Q: What does DFT-PBEsol give for La₄Zn₄Ge₂InSn (space group #44)?
A: The mean distance from In to its 3 nearest neighbours is 2.528 Å.

Q: What does rVV10 give for HfIn₂N₂ (space group #6)?
A: The mean distance from In to its 3 nearest neighbours is 2.589 Å and the mean distance from Hf to its 3 nearest neighbours is 2.127 Å.